## LaNbPO [P4/nmm], (100) surface, 10.0 Å film
HISS results
remark: doubtful: it includes the strain energy of another functional's geometry
surface energy per unit area: 1.50 J m-2

## orthorhombic Pt2 Ti1 [Immm], (010) facet, 5.7 Å thin film
HSE06 results
remark: doubtful: it includes the strain energy of another functional's geometry
surface energy per unit area: 2.72 J m-2

## rhombohedral In2 Se1 Te1 [R-3m], (11-20) facet, 6.4 Å thin film
HSE06 results
remark: doubtful: it includes the strain energy of another functional's geometry
surface energy per unit area: 0.27 J m-2

## tetragonal Ba1 Bi1 H1 Mg1 [P4/nmm], (100) facet, 7.1 Å thin film
LDA results
remark: doubtful: it includes the strain energy of another functional's geometry
surface energy per unit area: 0.70 J m-2